DFT results

cubic perovskite CaNbO3; PBEsol; density 4.766 g/cm³; mean distance to the nearest neighbour 2.155 Å; lattice constant a 3.980 Å; mean distance from the Nb site to its 6 nearest neighbours 1.990 Å
alpha-SnTe; PBEsol; density 6.579 g/cm³; mean distance to the nearest neighbour 3.137 Å; lattice constant a 4.447 Å; lattice constant c 10.89 Å; mean distance from the Sn site to its 6 nearest neighbours 3.144 Å [experiment: SnTe (cubic, Fm-3m): density = 6.5 g/cm³ (298 K)]
LiAlNBr [R3m, #160]; PBE+D3(BJ); density 3.029 g/cm³; mean distance to the nearest neighbour 2.026 Å; lattice constant a 3.554 Å; lattice constant c 19.23 Å; mean distance from the Li site to its 3 nearest neighbours 2.071 Å
Ga2AlP3 [P63mc]; PBEsol; density 3.547 g/cm³; mean distance to the nearest neighbour 2.357 Å; lattice constant a 3.843 Å; lattice constant c 18.99 Å; mean distance from the P site to its 4 nearest neighbours 2.360 Å
HfTiZr2S8 [I-42m, #121]; PBE; density 4.488 g/cm³; mean distance to the nearest neighbour 2.449 Å; lattice constant a 6.190 Å; lattice constant c 12.85 Å; mean distance from the S site to its first shell of neighbours 2.508 Å
Al2Ga2SiO8 [C2/m, #12]; PBE; density 4.370 g/cm³; mean distance to the nearest neighbour 1.832 Å; lattice constant a 12.14 Å; lattice constant b 2.919 Å; lattice constant c 9.273 Å; β of the conventional cell 126.1 °
TiCo6Sn3Si3 [P3m1]; PBE; density 7.723 g/cm³; mean distance to the nearest neighbour 2.466 Å; lattice constant a 5.124 Å; lattice constant c 7.962 Å; mean distance from the Sn site to its first shell of neighbours 2.590 Å
PbGeO2 [Cmc21]; rev-vdW-DF2; density 7.825 g/cm³; mean distance to the nearest neighbour 1.996 Å; lattice constant a 4.872 Å; lattice constant b 5.041 Å; lattice constant c 10.78 Å; mean distance from the Pb site to its 4 nearest neighbours 2.461 Å
BaSnHf2O6 [I-42m]; PBE; density 8.198 g/cm³; mean distance to the nearest neighbour 2.222 Å; lattice constant a 5.855 Å; lattice constant c 8.379 Å; mean distance from the Sn site to its 12 nearest neighbours 2.942 Å
PbSnCO [P3m1, #156]; rev-vdW-DF2; density 7.639 g/cm³; mean distance to the nearest neighbour 2.221 Å; lattice constant a 3.663 Å; lattice constant c 6.620 Å; mean distance from the O site to its 4 nearest neighbours 2.328 Å
TaMoN2 [P4/mmm]; LDA; density 12.72 g/cm³; mean distance to the nearest neighbour 2.147 Å; lattice constant a 3.044 Å; lattice constant c 4.294 Å; mean distance from the Mo site to its 6 nearest neighbours 2.151 Å
GaAl2As3 [P3m1, #156]; PBEsol; density 4.232 g/cm³; mean distance to the nearest neighbour 2.454 Å; lattice constant a 4.010 Å; lattice constant c 9.816 Å; mean distance from the As site to its 4 nearest neighbours 2.455 Å